Formula  Symmetry  Method  Computed E$_{g}$ (direct) [eV]
rhombohedral Sr2AsBr  R-3m, #166  LDA  1.170